Simulation summary

otherwise clean A-face InP(111) in the 2×2 reconstruction, reaction CH3* + H* → CH4(g) (recombinative desorption) at two bonded surface atoms (In-CH3 and P-H), slab model with a 1.80 nm² lateral cell
functional: r²SCAN+rVV10
Bader charge of the reacting In atom at the transition state: 0.99 e
Bader charge of the reacting P atom at the transition state: -0.72 e
Bader charge of the reacting H atom at the transition state: 0.08 e
Bader charge of the reacting C atom at the transition state: -0.39 e